DFT results

When Sn$_4$SSe$_3$ (Pm) is calculated with rVV10, the mean distance from the Sn site to its 3 nearest neighbours is 2.803 Å.
We ran r2SCAN+rVV10 on Sn$_8$SSe$_4$Te$_3$ (Pm) and found that its mean distance from the Sn site to its 3 nearest neighbours is 2.831 Å.
When Sn$_4$SeS$_3$ (Pm) is calculated with rev-vdW-DF2, the mean distance from the Sn site to its 3 nearest neighbours is 2.712 Å.
We ran rVV10 on Sn$_4$S$_2$TeSe (Pm) and found that its mean distance from the Sn site to its 3 nearest neighbours is 2.816 Å.